Computed values

r2SCAN on HSE06 geometries gives Cd on Ga's site next to Cd on Ga's site in wurtzite GaN (P63mc) (charge +1, spin 3/2, about C1 symmetry, nucleus: Cd with 4 N at 2.11 to 2.19 Å, part of the defect, 2.14 Å from the atom with the most spin) (remark: the isotropic part lacks core polarization) an A_iso(¹¹¹Cd) of 161 MHz and an anisotropic ¹¹¹Cd hyperfine coupling constant b (A∥ = a + 2b) of 3.20 MHz.